Q: What does r2SCAN+rVV10 give for an unsupported 6-cation-layer (001) slab cleaved from ferroelectric o-ZrO2 (Pca21) (polarization axis c, +3% applied biaxial strain, 1 OH⁻ bound to the positively poled surface and as many H⁺ to the negatively poled one per 28 Å² cell) (remark: not checked against measurements; sensitive to the arrangement of H; the k-mesh can miss a band edge)?
A: The ionization potential of the positively poled surface is 6.74 eV, the ionization energy of the negative polar surface is 6.24 eV, the depth of the conduction band minimum below the vacuum level of the positive polar face is 2.77 eV, the electron affinity (EA) on the face with negative polarisation charge is 2.28 eV and the calculated band gap (counting any surface states) is 3.96 eV.

Task: estimate the one-shot HSE06 on r2SCAN+rVV10 orbitals and geometries result for an unsupported 4-cation-layer (101) slab cleaved from ferroelectric o-Hf0.5Zr0.5O2 (Pca21) (polar axis along c, alternating Hf and Zr planes, 3 H2O adsorbed on each surface and 1 H⁺ transferred from the positive to the negative surface per 37 Å² cell) (remark: this method missed its lab check; sensitive to the arrangement of H; the k-mesh can miss a band edge).
Answer: bulk-referenced ionization potential of the positively polarized surface 7.55 eV and ionisation energy from the bulk band edge (polarisation's negative face) 6.42 eV